The etch step *W + *I → WI(g) (the W is an adatom, and takes I from the terrace) on W(110) with its terrace covered by 0.9 I per nm² (1.13 nm² surface cell) was studied in transition-state theory on r²SCAN+rVV10 (remark: not checked against measurements; a higher saddle may lie on the way; the products lie above the transition state; the saddle may be that of another motion), where its log10[k(25 °C)/s⁻¹] for crossing the barrier equals 0.7, its log10[k(250 °C)/s⁻¹] for crossing the barrier equals 5.7 and its log10[k(600 °C)/s⁻¹] for crossing the barrier equals 8.4.